crystal, space group, method, remark, result
TiO(201) [C2/m]/MgB7(010) [Imma] interface, -, r²SCAN+rVV10 with HSE06 band edges, this method failed a lab check: a barrier's change between two metals on one substrate, electron barrier 0.701 eV; hole barrier 1.45 eV
a-GeO2/4H-SiC heterojunction, -, r²SCAN with hybrid band edges, a learned potential made the glass, hole barrier 3.45 eV
AlAs0.625Sb0.375/Al0.5Ga0.5As0.625Sb0.375 on GaAs0.625Sb0.375(001), -, HSE06 + spin-orbit coupling, -, electron barrier from the first layer into the second 0.124 eV; hole barrier from the first layer into the second -0.201 eV; theoretical first layer's gap 1.47 eV; theoretical second layer's gap 1.39 eV
Cu2GeS3(010) [Cc] covered by GeTe(110) [Fm-3m], -, r²SCAN+rVV10 with HSE06 band edges, -, valence offset (film less substrate) 0.887 eV; conduction offset (film less substrate) -0.0614 eV
BN/BiITe bilayer, -, r²SCAN+rVV10, -, binding energy 13.1 meV/Å²; spacing 3.61 Å; interface dipole -0.162 eV
NiAl(110) [Pm-3m]/ZrO2(110) [Pca21] interface, -, r²SCAN+rVV10 with HSE06 band edges, this method failed a lab check: a barrier's change between two metals on one substrate, electron barrier 1.81 eV; hole barrier 3.69 eV
tetragonal WSi2, I4/mmm, r2SCAN, -, work of adhesion to Al(111) by r2SCAN 2.52 J/m²
Sn(100) [I41/amd]/LaScO3(001) [Pnma] interface, -, r²SCAN+rVV10 with HSE06 band edges, this method failed a lab check: a barrier's change between two metals on one substrate, electron barrier 2.46 eV; hole barrier 3.38 eV
Ag(111) [Fm-3m]/NiPS3(001) [C2/m], -, r²SCAN+rVV10, this method failed a lab check: work of separation, work of separation 0.611 J/m²
Ta2O5(111) [C2/c]/BaNiF6(10-10) [R-3m], -, r²SCAN+rVV10, -, work of separation 0.759 J/m²; shortest distance across 2.18 Å; interface dipole 0.164 eV
SrSb2O6(10-11) [P-31m] covered by RbAgO(101) [I4/mmm], -, r²SCAN+rVV10 with HSE06 band edges, -, valence offset (film less substrate) 2.96 eV; conduction offset (film less substrate) 0.989 eV
Hf5Te4(100) [I4/m]/CaF2(110) [Fm-3m] interface, -, r²SCAN+rVV10 with HSE06 band edges, this method failed a lab check: a barrier's change between two metals on one substrate, electron barrier 1.93 eV; hole barrier 7.56 eV
HfZrO4(001) [P-1] [baddeleyite (001)] covered by MgS(100) [Fm-3m], -, r²SCAN+rVV10 with HSE06 band edges, -, valence offset (film less substrate) 1.74 eV; conduction offset (film less substrate) 0.207 eV
Fm-3m HfN(100) on Pnna GeAsSe(001), -, r²SCAN+rVV10, this method failed a lab check: work of separation, work of separation 1.16 J/m²
hexagonal AlNiZr, P-62m, r2SCAN, -, shear modulus 78 GPa; Young's modulus 198 GPa
Pm-3m MgAg(100) on I4/mmm TiAl3(112), -, r²SCAN+rVV10, -, work of separation 2.33 J/m²; shortest distance across 2.58 Å; contact potential -0.0237 eV